Simulation summary

PBEsol ΔSCF on r2SCAN+rVV10 geometries gives a surface Ti atom (bonded to 3 N, and to O and Ru of the adsorbate; 0.2 Å above the adsorbate-free surface's top heavy atom) beside reacted RuO4 (split into Ru (on Ti) and 4 × O (on Ti)) on bare TiN(111), ending in Ti (adsorbate coverage of 1.08 per nm²) (remark: its lab check passed, but had no case like this; other products may be lower) a Ti 2p3/2 binding energy shift relative to the substrate peak of -0.13 eV.

r2SCAN ΔSCF on r2SCAN+rVV10 geometries predicts that a surface Ti atom (bonded to 5 O, and to O of the adsorbate; 0.9 Å below the adsorbate-free surface's top heavy atom; one of 2 alike) beside intact adsorbed Mo(CO)6 on bare anatase-phase TiO2 (101) substrate (adsorbate coverage of 0.86 per nm²) (remark: its lab check passed, but had no case like this; less sure, as electrons probably drifted into a level that the hole pulls down; less sure for a transition metal in a compound) has a Ti 2p3/2 binding energy shift relative to the substrate peak of -0.14 eV and a final-state (screening) contribution to the Ti 2p3/2 binding energy shift from the substrate line of 0.18 eV.

PBEsol ΔSCF on r2SCAN+rVV10 geometries gives a Ti atom (in C6H18N3Ti; bonded to 3 N, and to Si of the surface) of the adsorbed product of the step Ti(NMe2)4 → Ti(NMe2)3* + NMe2* on clean Si(100)-p(2×2) surface with asymmetric dimers (adsorbate coverage of 0.85 per nm²) (remark: not checked against measurements; the product may have lower forms; less sure, as electrons probably drifted into a level that the hole pulls down; less sure for a transition metal in a compound) a core-level Ti 2p3/2 binding-energy shift (relative to Ti bonded to 4 N in gaseous Ti(NMe2)4) of 0.10 eV.

RPBE ΔSCF on r2SCAN+rVV10 geometries gives a surface Ti atom (bonded to H and 8 Si; 0.1 Å below the adsorbate-free surface's top heavy atom) beside intact adsorbed W(NtBu)2(NMe2)2 on bare C54-TiSi2(001) (coverage 0.64 per nm²) (remark: its lab check passed, but had no case like this; the thin slab distorts; the surface is metastable, as it has a lower form; partly dissociated, with a bond stretched by over 18%; a bond of the surface opens) a Ti 2p3/2 binding energy shift relative to the substrate peak of 0.21 eV.